Within PBE, a neutral Al vacancy (site 4 of 4) in NiCu2Al3 in P2/m (24-atom cell, from the pure elements) is found to have a formation energy of 1.19 eV.
The neutral Ti vacancy in ordered Zr₀.₂₅Ti₀.₇₅N in Pm3̄m (32-atom cell, from the pure elements) was studied in LAK (remark: doubtful: it includes the strain energy of another functional's geometry), where its formation energy equals 2.20 eV.
A neutral interstitial F atom in ordered W₀.₅Mo₀.₅Te₂ in P6̄m2 (24-atom cell, from the pure elements) was studied in rev-vdW-DF2, where its formation energy equals -1.14 eV.
The neutral K vacancy in KZnLaH₆ in P3m1 (54-atom cell, from the pure elements) was studied in PET-OMat-S+D3(BJ) (machine-learned potential), where its formation energy equals 1.50 eV.
Within MACE-MPA-0 (machine-learned potential), the neutral H vacancy (site 1 of 3) in Ti₄H₅ in P4̄2m (36-atom cell, H-rich) is found to have a formation energy of 1.03 eV.
The neutral Te vacancy (site 1 of 4) in hexagonal GeSb₄Te₇ in P3̄m1 (36-atom cell, from the pure elements) was studied in rev-vdW-DF2, where its formation energy equals 1.54 eV.
Within PET-OMat-S (machine-learned potential), the neutral Ni vacancy in MnFeNi in P3m1 (27-atom cell, from the pure elements) is found to have a formation energy of 1.90 eV.
A neutral Sr vacancy (next to 1 Cd, 4 Ge and 3 Hg) in Sr4HgCdGe2 in R-3m (32-atom cell, from the pure elements) was studied in PBE (remark: doubtful: it includes the strain energy of another functional's geometry), where its formation energy equals 0.87 eV.